first-order saddle point on the gas-phase ligand-exchange pathway from W(CH₃)₆ + Zn(C₂H₅)₂ to W(C₂H₅)(CH₃)₅ + Zn(C₂H₅)(CH₃), step 1 of the 2-step singlet mechanism / ωB97X-D3(BJ) / W–C distance (bond broken in the reaction) 2.21 angstrom / W-C MBO (bond broken on reaction) 1.02 / Zn–C distance (bond broken in the reaction) 1.98 angstrom / Zn-C MBO (bond broken on reaction) 0.90 / r(W–C) for the bond made in the reaction 3.38 angstrom / W-C Mayer bond order (bond formed by the reaction) 0.11
bimolecular gas-phase insertion step SiF₂ + W(CH₃)₆ → W(SiF₂CH₃)(CH₃)₅ / ωB97X-D3(BJ) / W–C distance in the product (broken bond) 3.99 angstrom / Mayer bond order between the formerly bonded W and C atoms in the product 0.00 / newly formed W–Si bond distance in the product 2.50 angstrom / Mayer's bond order for the new tungsten-silicon bond in the reaction product 0.92 / newly formed Si–C bond distance in the product 1.86 angstrom / Mayer's bond order for the new silicon-carbon bond in the reaction product 1.16
homogeneous gas reaction in which W(CH₃)₆ and Zn(C₂H₅)₂ swap ligands to yield W(C₂H₅)(CH₃)₅ and Zn(C₂H₅)(CH₃) / ωB97X-D3(BJ) / length of the reacting W–C bond in the first reactant 2.13 angstrom / Mayer bond order in reactant 1 of the W–C bond involved in the reaction 1.09 / W partial charge in the first reactant (Hirshfeld scheme) 0.64 e / Zn–C bond length (reacting bond, second reactant) 1.96 angstrom / second-reactant Mayer bond order for the Zn–C bond that undergoes reaction 0.97 / net atomic charge of Zn in the second reactant from Hirshfeld analysis 0.48 e
the transition state of the gas-phase protolysis W(CH3)6 + HI → W(CH3)5I + CH4, singlet path / ωB97X-D3(BJ) / d(W–C) of the breaking bond 2.27 angstrom / order of the breaking tungsten-carbon bond from Mayer analysis 0.92 / d(H–I) of the breaking bond 1.67 angstrom / order of the breaking hydrogen-iodine bond from Mayer analysis 0.76 / interatomic distance R(W-I) of the incipient bond 3.31 angstrom / Mayer bond order of the incipient W···I bond 0.37